First-principles data

RhSbP in P21/c by DFT (r2SCAN) → modulus of elasticity in shear 91.6 GPa, Young's modulus 227 GPa, Poisson's ratio 0.24, calculated density 7.65 g/cm^3, B 142 GPa, elastic anisotropy index Aᵁ 0.52
Ir3CuZn4 in I4/mmm, #139 by DFT (r2SCAN) → modulus of elasticity in shear 75.9 GPa, Young's modulus 203 GPa, Poisson's ratio 0.33, calculated density 14.1 g/cm^3, B 203 GPa, elastic anisotropy index Aᵁ 1.6
Y3BiTe2 in Immm, #71 by r2SCAN+rVV10 → modulus of elasticity in shear 32.6 GPa, Young's modulus 83.8 GPa, Poisson's ratio 0.29, calculated density 6.82 g/cm^3, B 65.4 GPa, elastic anisotropy index Aᵁ 2.9
Sr3EuRhO6 in R-3c, #167 by DFT (r2SCAN) → modulus of elasticity in shear 62.9 GPa, Young's modulus 159 GPa, Poisson's ratio 0.27, calculated density 6.42 g/cm^3, B 114 GPa, elastic anisotropy index Aᵁ 0.31
Au2RuF8 in P-1 by r2SCAN+rVV10 → modulus of elasticity in shear 11.5 GPa, Young's modulus 30.5 GPa, Poisson's ratio 0.33, calculated density 6.84 g/cm^3, B 27.3 GPa, elastic anisotropy index Aᵁ 3.2
C13H19NO3 in P21 by r2SCAN+rVV10 → modulus of elasticity in shear 7.7 GPa, Young's modulus 19.6 GPa, Poisson's ratio 0.27, calculated density 1.38 g/cm^3, B 13.6 GPa, elastic anisotropy index Aᵁ 0.98
AgCoPO4 in P-1, #2 by r2SCAN+U → modulus of elasticity in shear 34.1 GPa, Young's modulus 91.0 GPa, Poisson's ratio 0.33, calculated density 5.30 g/cm^3, B 79.4 GPa, elastic anisotropy index Aᵁ 1.4
Sc4GeSiC2 in P-6m2 by DFT (r2SCAN) → modulus of elasticity in shear 78.9 GPa, Young's modulus 191 GPa, Poisson's ratio 0.21, calculated density 3.83 g/cm^3, B 110 GPa, elastic anisotropy index Aᵁ 0.06
TiMnAl6 in P4/mmm, #123 by DFT (r2SCAN) → modulus of elasticity in shear 96.2 GPa, Young's modulus 223 GPa, Poisson's ratio 0.16, calculated density 3.70 g/cm^3, B 109 GPa, elastic anisotropy index Aᵁ 0.19
Au4In3Sn2Sb in P3m1, #156 by DFT (r2SCAN) → modulus of elasticity in shear 15.7 GPa, Young's modulus 44.1 GPa, Poisson's ratio 0.41, calculated density 10.4 g/cm^3, B 77.8 GPa, elastic anisotropy index Aᵁ 0.86
MnFe3Rh12 in P4/mmm, #123 by DFT (r2SCAN) → modulus of elasticity in shear 115 GPa, Young's modulus 298 GPa, Poisson's ratio 0.29, calculated density 11.2 g/cm^3, B 236 GPa, elastic anisotropy index Aᵁ 0.89
YMn6Sn4Ge2 in P6/mmm, #191 by DFT (r2SCAN) → modulus of elasticity in shear 56.0 GPa, Young's modulus 131 GPa, Poisson's ratio 0.17, calculated density 7.41 g/cm^3, B 64.3 GPa, elastic anisotropy index Aᵁ 0.13
Rh2Cu2Zn3 in R-3m by DFT (r2SCAN) → modulus of elasticity in shear 46.6 GPa, Young's modulus 128 GPa, Poisson's ratio 0.37, calculated density 9.74 g/cm^3, B 166 GPa, elastic anisotropy index Aᵁ 5.2
TiTe in P4/nmm, #129 by r2SCAN+rVV10 → modulus of elasticity in shear 36.2 GPa, Young's modulus 87.4 GPa, Poisson's ratio 0.21, calculated density 6.44 g/cm^3, B 40.1 GPa, elastic anisotropy index Aᵁ 2.6
MnGaTaO6 in P42nm by r2SCAN+U → modulus of elasticity in shear 119 GPa, Young's modulus 305 GPa, Poisson's ratio 0.28, calculated density 7.19 g/cm^3, B 234 GPa, elastic anisotropy index Aᵁ 1.3
CrMnRu2 in Amm2, #38 by DFT (r2SCAN) → modulus of elasticity in shear 103 GPa, Young's modulus 260 GPa, Poisson's ratio 0.26, calculated density 9.63 g/cm^3, B 181 GPa, elastic anisotropy index Aᵁ 0.53
Eu2H3Cl in P-3m1, #164 by DFT (r2SCAN) → modulus of elasticity in shear 28.1 GPa, Young's modulus 69.4 GPa, Poisson's ratio 0.24, calculated density 6.01 g/cm^3, B 43.4 GPa, elastic anisotropy index Aᵁ 0.70
triclinic perovskite BiNiO3 by r2SCAN+U → modulus of elasticity in shear 66.5 GPa, Young's modulus 170 GPa, Poisson's ratio 0.28, calculated density 8.86 g/cm^3, B 120 GPa, elastic anisotropy index Aᵁ 0.43
TiCoNiIn in F-43m, #216 by DFT (r2SCAN) → modulus of elasticity in shear 81.7 GPa, Young's modulus 209 GPa, Poisson's ratio 0.28, calculated density 8.24 g/cm^3, B 157 GPa, elastic anisotropy index Aᵁ 0.62
Ta4VRu3 in P4/mmm, #123 by DFT (r2SCAN) → modulus of elasticity in shear 98.6 GPa, Young's modulus 263 GPa, Poisson's ratio 0.33, calculated density 14.4 g/cm^3, B 260 GPa, elastic anisotropy index Aᵁ 0.11
C22H28MnN4O6 in P-1, #2 by r2SCAN+rVV10 → modulus of elasticity in shear 7.8 GPa, Young's modulus 20.8 GPa, Poisson's ratio 0.34, calculated density 1.57 g/cm^3, B 16.0 GPa, elastic anisotropy index Aᵁ 5.2
TiTeSe4 in Imma by r2SCAN+rVV10 → modulus of elasticity in shear 23.3 GPa, Young's modulus 57.9 GPa, Poisson's ratio 0.24, calculated density 5.28 g/cm^3, B 37.2 GPa, elastic anisotropy index Aᵁ 0.56
Ca2Ru2Ga2C in C2/m, #12 by DFT (r2SCAN) → modulus of elasticity in shear 37.4 GPa, Young's modulus 96.4 GPa, Poisson's ratio 0.29, calculated density 5.59 g/cm^3, B 74.7 GPa, elastic anisotropy index Aᵁ 1.7
Ta3Nb3Ir2 in R32, #155 by DFT (r2SCAN) → modulus of elasticity in shear 124 GPa, Young's modulus 318 GPa, Poisson's ratio 0.29, calculated density 14.7 g/cm^3, B 247 GPa, elastic anisotropy index Aᵁ 0.50
Ag2Au3 in I4/mmm, #139 by DFT (r2SCAN) → modulus of elasticity in shear 25.9 GPa, Young's modulus 73.1 GPa, Poisson's ratio 0.41, calculated density 15.4 g/cm^3, B 133 GPa, elastic anisotropy index Aᵁ 0.85
Sr3Pd2Zn4 in C2/m by DFT (r2SCAN) → modulus of elasticity in shear 15.8 GPa, Young's modulus 42.2 GPa, Poisson's ratio 0.34, calculated density 5.65 g/cm^3, B 42.7 GPa, elastic anisotropy index Aᵁ 0.64
PdPt2AgB in P4/mmm, #123 by DFT (r2SCAN) → modulus of elasticity in shear 51.2 GPa, Young's modulus 141 GPa, Poisson's ratio 0.37, calculated density 14 g/cm^3, B 186 GPa, elastic anisotropy index Aᵁ 2.5
Ti2Ni2Al in P4/mbm, #127 by DFT (r2SCAN) → modulus of elasticity in shear 76.3 GPa, Young's modulus 198 GPa, Poisson's ratio 0.30, calculated density 5.79 g/cm^3, B 163 GPa, elastic anisotropy index Aᵁ 0.09
BaSr2Te3 in P-3m1, #164 by r2SCAN+rVV10 → modulus of elasticity in shear 21.4 GPa, Young's modulus 53.4 GPa, Poisson's ratio 0.25, calculated density 4.93 g/cm^3, B 35.1 GPa, elastic anisotropy index Aᵁ 1.2
TmFe6Ga6 in Immm by DFT (r2SCAN) → modulus of elasticity in shear 72.8 GPa, Young's modulus 184 GPa, Poisson's ratio 0.26, calculated density 8.38 g/cm^3, B 130 GPa, elastic anisotropy index Aᵁ 0.39
DyNi2Ge2 in I4/mmm by DFT (r2SCAN) → modulus of elasticity in shear 54.8 GPa, Young's modulus 144 GPa, Poisson's ratio 0.32, calculated density 8.93 g/cm^3, B 132 GPa, elastic anisotropy index Aᵁ 0.20
Ca2ZrTiGe2O10 in P-1 by DFT (r2SCAN) → modulus of elasticity in shear 63.2 GPa, Young's modulus 161 GPa, Poisson's ratio 0.27, calculated density 4.31 g/cm^3, B 112 GPa, elastic anisotropy index Aᵁ 0.94